Computed values

DFT (PBEsol) run on Au5 Mn3 in Cmmm, no. 65, at 6 GPa finished: computed energy gap = 0.00 eV
GW (G0W0@PBEsol) run on AgH₄C₂N₃S₂ in P2₁/c, no. 14 finished: computed energy gap = 3.94 eV